According to r2SCAN+D3(BJ)-ATM, an antimony substitutional on silicon (site 1 of 2) in MoSi<sub>7</sub>C<sub>8</sub> (I-4m2) (1-in-14 replacement) has a substitutional energy of 4.0 eV. At the SOGGA11 level, a neutral missing palladium atom in Ca<sub>2</sub>Pd<sub>3</sub>Ag (P6<sub>3</sub>/mmc) (cell size N<sub>atoms</sub> = 36) shows an average DOS within approximately ±0.4 eV of the Fermi level of 0.412 states/eV per atom. According to GGA-PBEsol, Si substituting for O (next to 2 Mg and 2 Mo) in Mg2Mo3O8 (P63mc) (1 in 16) (remark: doubtful: the cells may differ in a second way, such as a distortion that only some of them made, so their differences needn't come from the stated change) has an average DOS within approximately ±0.4 eV of the Fermi level of 0.214 states/eV per atom. At the r²SCAN level, a tin substitutional on arsenic in B2 UAs (1-in-16 replacement) shows an average DOS within approximately ±0.4 eV of the Fermi level of 1.159 states/eV per atom, a spin polarisation near the Fermi level of 79.47 %, a net magnetic moment of the simulation cell (spin only) of 46.62 μB and a largest single-site spin moment (m<sub>max</sub>) of 2.803 μB. According to r²SCAN, the (001) surface plane of Mn<sub>6</sub>Co<sub>5</sub>Pt (Immm) (film thickness 6.1 Å) has a surface energy per unit area of 2.4 J/m². At the r²SCAN level, the (11-20) surface of Ga3Al2PSb4 (R3m) (4.2 Å film) shows a surface energy per unit area of 0.5 J/m². According to GGA-PBEsol, Ag<sub>2</sub>CuSnS<sub>4</sub> (I-4) has an incompressibility of 72 GPa. According to GLLB-SC, a two-dimensional structure of HPbOI (C2/m) (1L) has a computed lowest direct bandgap of 4.670 eV. At the BLYP level, TiRh2Fe (C2/m) shows a net magnetic moment μ of 0.6 μB/atom. According to r²SCAN, neutral rhodium on the titanium site in TiRh<sub>7</sub> (Fm-3m) (cell size N<sub>atoms</sub> = 32) has an average outward displacement of the defect's nearest neighbors of 0.000 Å and a maximum host-atom displacement of 0.006 Å. At the HSE12 level, a (11-20)-oriented film of CuIrS<sub>2</sub> (~14 Å thick, indexed on the ordered crystal's axes, outermost Ir replaced by Rh) shows an ionisation energy of 6.0 eV. At the r²SCAN level, the (11-20) surface plane of Au<sub>3</sub>AgZn<sub>4</sub> (R-3m) (film thickness 4.4 Å) shows a surface energy per unit area of 0.8 J/m². According to BEEF-vdW, the (100) surface plane of Nb<sub>2</sub>W<sub>6</sub>Mo<sub>3</sub> (C2/m) (film thickness 14.2 Å) has a computed band gap E<sub>g</sub> of 0.0 eV. At the r²SCAN level, a carbon substitutional on nitrogen in rock-salt ZrN (1-in-16 replacement) shows a substitutional energy of 1.4 eV. According to r²SCAN, a neutral P-on-S antisite in NaPdPS4 (Fmmm) (28-atom cell) has an average outward displacement of the defect's nearest neighbors of 0.017 Å and a maximum host-atom displacement of 0.165 Å. According to PET-MAD-S 1.6 (machine-learned potential), Au<sub>2</sub>ZnAl<sub>2</sub> (Pmmn) (remark: without LO-TO splitting) has a highest phonon wavenumber at q = 0 (without LO–TO splitting) of 291 cm-1. According to r²SCAN, a lithium substitutional on zinc in HfPdZn<sub>4</sub> (P6/mmm) (1-in-24 replacement) has a substitutional energy of 0.2 eV. According to r²SCAN, Ti<sub>2</sub>AgAl<sub>3</sub> (Amm2) has an average DOS within approximately ±0.4 eV of the Fermi level of 0.530 states/eV per atom, a spin polarisation near the Fermi level of -4.64 % and a largest single-site spin moment (m<sub>max</sub>) of 0.574 μB. According to GGA-PBEsol, a (10-10) film of CoAuSn4 (about 8 Å thick ({211} on the underlying cubic axes), with Bi for the outermost Sn) (remark: doubtful: a label or description may not fit the structure that was computed) has an average DOS within approximately ±0.2 eV of the Fermi level of 0.529 states/eV per atom. According to vdW-DF-cx, a cobalt substitutional on gold in A15 Ti<sub>3</sub>Au (12.5% Co doping) has an average DOS within approximately ±0.4 eV of the Fermi level of 1.186 states/eV per atom. At the HISS level, a neutral missing magnesium atom (next to 3 Ni and 5 Rh) in Mg<sub>4</sub>Rh<sub>3</sub>Ni (R-3m) (cell size N<sub>atoms</sub> = 32) shows an average DOS within approximately ±0.4 eV of the Fermi level of 0.372 states/eV per atom. According to MACE-MPA-0 (machine-learned potential), Al<sub>4</sub>Si<sub>2</sub>SeS (I-4) has a Hill shear modulus of 26.15 GPa, an aggregate Young's modulus Y (VRH) of 70.33 GPa, a highest phonon frequency at q = 0 for the cell used in the calculation of 413.6 cm-1, a mixing energy relative to Al<sub>2</sub>SiS and Al<sub>2</sub>SiSe in the I-42d structure of 2.457 meV/atom, a Poisson's ratio (Voigt–Reuss–Hill average) of 0.345 and a v<sub>L</sub> (polycrystal) of 6.612 km s⁻¹. At the rVV10 level, a neutral S vacancy (site 8 of 10) in W4MoS10 (R3m) (45-atom cell) shows a computed largest gap near E<sub>F</sub> of 0.408 eV and a computed energy gap between occupied and unoccupied states of 0.408 eV. At the LDA level, the (001) surface plane of SrGeN<sub>2</sub> (P2<sub>1</sub>/c) (film thickness 10.5 Å) shows a CBM depth below vacuum of 2.1 eV.